Ca4MgGa2 (space group R-3m) / DFT (r2SCAN) / wavelength (dip in reflectance) 580 nm / reflectance (dip in reflectance) 43 %
tetragonal RbK2TcO4 (space group I-42m, tetragonal) / DFT (r2SCAN) / field gradient Vzz (O) 6.51 ×10²¹ V/m² / field gradient's asymmetry (O) 0.47 / quadrupole coupling size (O) 4.03 MHz / highest NQR line (O) 1.16 MHz